Simulation summary

cubic Ga₂V₃N [P4₁32, cubic], (111) facet; r²SCAN; surface energy γ 1.97 J/m²
Bi2SnSe4 [R-3m], (0001) surface; r2SCAN+rVV10; surface energy γ 0.15 J/m²
BiTaO4 [P-1], (001) surface; r²SCAN; surface energy γ 0.74 J/m²
cubic TaAg₃Te₄ [P4̄3m, cubic], (100) facet; r²SCAN (remark: may be polar); surface energy γ 0.38 J/m²
Si3As4 [I-42m], (110) surface; r2SCAN+rVV10; surface energy γ 0.93 J/m²
tetragonal Ir₃MoTi₄ [I4/mmm, tetragonal], (105) facet; r²SCAN; surface energy γ 2.74 J/m²
orthorhombic AgSbTe [Pnma, orthorhombic], (201) facet; r²SCAN; surface energy γ 0.27 J/m²
Ir7In [Fm-3m], (110) surface; r²SCAN; surface energy γ 2.31 J/m²
SrMg11Pt [C2/m], (001) surface; r²SCAN; surface energy γ 0.78 J/m²
hexagonal Sc₃GeN₂ [P6₃/mmc, hexagonal], (101̄2) facet; r²SCAN; surface energy γ 1.75 J/m²
orthorhombic Ga₆Zr₅Sc₅ [Amm2, orthorhombic], (100) facet; r²SCAN; surface energy γ 1.57 J/m²
orthorhombic Zn₃Pt₄Ca₂ [Cmce, orthorhombic], (021) facet; r²SCAN; surface energy γ 1.26 J/m²
PdSi [P213], (210) surface; r²SCAN; surface energy γ 0.41 J/m²
rhombohedral AlZn₄ [R3̄m, rhombohedral], (011̄8) facet; r²SCAN; surface energy γ 0.67 J/m²
orthorhombic V₂BaO₆ [C222, orthorhombic], (011) facet; r2SCAN+rVV10 (remark: may be polar); surface energy γ 0.71 J/m²
tetragonal Y₂La₂O [P4/mmm, tetragonal], (112) facet; r2SCAN+rVV10; surface energy γ 1.16 J/m²